compound, symmetry, method, remark, formation energy per atom [eV per atom]
CaMg5As4, P-3m1, DFT-r2SCAN, -, -0.95
FeGeOS, P212121, DFT-r2SCAN, doubtful: it includes the strain energy of another functional's geometry, -0.63
tin germanide SnGe, Cm, SevenNet-0 (machine-learned potential), -, 0.05
indium aluminum antimonide In4AlSb5, I-4m2, DFT-PBEsol, -, -0.07
Ga4Al4AsSb7, Cm, DFT (LDA), doubtful: it includes the strain energy of another functional's geometry, -0.14
LaSc2Al2 intermetallic, P4/mbm, DFT-r2SCAN, -, -0.37
Sr2Pb2Sb2O, I4mm, TM, -, -0.98
PtZnIn intermetallic, F-43m, TM, doubtful: it includes the strain energy of another functional's geometry, -0.30
silver palladium oxide Ag2PdO2, C2/m, mBEEF, doubtful: it includes the strain energy of another functional's geometry, -0.35
Nb4PdPt5, Cmmm, DFT-r2SCAN, -, -0.59
Ni8Sn2Sb, Immm, N12, doubtful: it includes the strain energy of another functional's geometry, -0.30
Sr3Pd2As3, Cmcm, PET-MAD-S 1.6 (machine-learned potential), -, -1.11